The (12-1) surface of CaYGaGeO6 (Pm) was studied in r²SCAN+rVV10, where its specific surface energy equals 1.7 J/m2.
ScGaAl2O6 (Pna21) was studied in r2SCAN, where its density equals 4.37 g cm⁻³, its energy above the convex hull of competing phases equals 35 meV per atom and its cohesion energy equals 6.22 eV atom⁻¹.
Within r²SCAN+rVV10, Cs2Mg3Te4 (Ibam) is found to have a bulk modulus B of 20 GPa.
Within r²SCAN+rVV10, the (110) face of half-Heusler ScRhTe is found to have an ionization potential of 3.6 eV.
orthorhombic LuPaO4 (Pmmn) was studied in HSE06, where its computed direct gap Eg^dir equals 4.62 eV.
hexagonal BaPdPt2 (P6_3/mmc) was studied in r2SCAN, where its magnetic moment equals 0.0 Bohr magnetons per atom.
Within r²SCAN+U+rVV10, monoclinic Ni(HNO3)(NO3)2 (Cc) is found to have an E_exf per unit area of 9.6 meV/Å^2.
When Cu3SbSe4 (I-42m) is measured, the shear modulus is 19 GPa (298 K) and the Young's modulus is 53 GPa (298 K). permingeatite (Cu3SbSe4) was studied in r²SCAN+rVV10, where its modulus of rigidity (G) equals 23 GPa and its E-modulus equals 63 GPa.
CsSc6Ta6Ge3C6Cl6 (P-62m) was studied in r2SCAN, where its density equals 6.55 g cm⁻³, its energy above the convex hull of competing phases equals 59 meV per atom, its cohesion energy equals 6.19 eV atom⁻¹ and its N(EF) equals 0.56 per eV per atom.
Within r2SCAN, rhombohedral LiBaSnTaO6 (R3) is found to have a magnetic moment of 0.0 Bohr magnetons per atom.
In experiments on MgF2 (sellaite, P42/mnm), the formation enthalpy is -1102 kJ/mol, or -3.807 eV/atom (298 K). tetragonal MgF2 (magnesium difluoride) (I4_1/amd) was studied in r²SCAN+rVV10, where its formation enthalpy equals -3.8 eV atom⁻¹.
rhombohedral Cu9Sn8Bi3 (R-3m) was studied in r²SCAN+rVV10, where its magnetic moment equals 0.0 Bohr magnetons per atom.
sulvanite-type copper tantalum sulfide (P-43m) (carriers: holes) was studied in HSE06, where its minimum effective mass of holes over all directions at the HSE06 level equals 1.02 m_e, its largest principal hole effective mass (HSE06) equals 1.02 m_e, its assured hole DOS mass mdh calculated with the HSE06 hybrid functional equals 1.27 m_e, its hole Fermi surface complexity factor (HSE06) equals 1.4, its assured p-type complexity factor at the HSE06 level equals 1.4 and its smallest HSE06 direct gap between the top two valence bands near the band edge equals 0.04 eV.
Within r²SCAN+rVV10, the (0001) face of trigonal Mg11Al2O2(NH)2(CN2)9Cl2 (P-3m1) (remark: the crystal distorts in a learned potential) is found to have an IE (semilocal DFT) of 1.32 eV and an electron affinity χ from a semilocal functional of 0.88 eV.
rhombohedral CuCoAl2O6 (R3) was studied in r²SCAN+U, where its atomic volume equals 9 Å3/atom.
Within r²SCAN+rVV10, Ge10Se17F6 (C2) is found to have a density of 4.24 g cm⁻³, an energy above the convex hull of competing phases of 41 meV per atom and a cohesion energy of 3.56 eV atom⁻¹.
The neutral aluminum vacancy in monoclinic Sc2AlN (C2/c) was studied in r2SCAN, where its total magnetic moment difference (cell with one vacancy minus perfect cell) equals 0.85 Bohr magnetons.
La3Bi5O8I8 (Cmm2) was studied in r²SCAN+rVV10, where its modulus of rigidity (G) equals 22 GPa and its E-modulus equals 55 GPa.
Within r2SCAN, the (-211) face of triclinic SrBi6O4(PO4)4 (P-1) (remark: perhaps lowered by a distortion) is found to have a specific surface energy of 0.6 J/m2.
Within HSE06+D3, orthorhombic CuSi2P3 (Cmc2_1) is found to have a formation enthalpy of -0.2 eV atom⁻¹.
Within r²SCAN+rVV10, the (021) face of monoclinic YSc2Ge6SbTe12 (C2/m) is found to have a specific surface energy of 0.4 J/m2.
Within HSE06, orthorhombic Zn5SbO7F (Imm2) is found to have an atomic volume of 11 Å3/atom.
Within r2SCAN, trigonal NaTi5O3 (P-3m1) is found to have a formation enthalpy of -1.9 eV atom⁻¹.
Within r2SCAN, tetragonal RbTa2O5F (I-4m2) is found to have an atomic volume of 16 Å3/atom.